First-principles data

## Ba2HF3 (R3m)
DFT-PBEsol results
remark: without LO-TO splitting
highest phonon wavenumber at q = 0 (without LO–TO splitting): 804 cm^-1

## ordered Ta0.5Nb0.5C (P-6m2)
MACE-MPA-0 (machine-learned potential) results
remark: without LO-TO splitting
highest phonon wavenumber at q = 0 (without LO–TO splitting): 554 cm^-1

## Bi3SbSeTe5 (Pm)
PBE+D3(BJ) results
remark: without LO-TO splitting
highest phonon wavenumber at q = 0 (without LO–TO splitting): 157 cm^-1

## ordered Sb2S0.5SeTe1.5 (Cm)
PET-OMat-S+D3(BJ) (machine-learned potential) results
remark: without LO-TO splitting
highest phonon wavenumber at q = 0 (without LO–TO splitting): 211 cm^-1

## ZrTiN (zirconium titanium nitride) (Pmn2_1)
DFT (LDA) results
remark: without LO-TO splitting
highest phonon wavenumber at q = 0 (without LO–TO splitting): 605 cm^-1

## HgTeWO6 (P-421m)
DFT-PBE results
remark: without LO-TO splitting
highest phonon wavenumber at q = 0 (without LO–TO splitting): 947 cm^-1

## Fe-Pt-Ni compound Fe2PtNi3 (P4/mmm)
MACE-MPA-0 (machine-learned potential) results
remark: without LO-TO splitting
highest phonon wavenumber at q = 0 (without LO–TO splitting): 243 cm^-1

## BaNi2PAs (I4mm)
PET-OMat-S (machine-learned potential) results
remark: without LO-TO splitting
highest phonon wavenumber at q = 0 (without LO–TO splitting): 322 cm^-1